Calculated properties

4H-silicon carbide [P6_3mc], Be(Si)–H(i) pair, 4H polytype, charge 0, spin 1/2, on the quasi-cubic site of Si, about C1 symmetry, nucleus: Si with 4 C at 1.86 to 1.90 Å, 1.86 Å from the atom with the most spin
functional: r²SCAN on HSE06 geometries
remark: the isotropic part lacks core polarization
isotropic hyperfine interaction with the ²⁹Si nucleus: 16.1 MHz
²⁹Si anisotropic hyperfine parameter b (with A∥ = a + 2b): 0.32 MHz

diamond cubic silicon, Bi(Si)–S(Si) pair, charge 0, spin 1/2, about Cs symmetry, nucleus: Si with 4 Si at 2.36 to 2.37 Å, 5.87 Å from the atom with the most spin, mean of 2 alike
functional: r²SCAN on HSE06 geometries
remark: probably depends on the cell's size; the isotropic part lacks core polarization
isotropic hyperfine interaction with the ²⁹Si nucleus: -19.5 MHz
²⁹Si anisotropic hyperfine parameter b (with A∥ = a + 2b): -0.50 MHz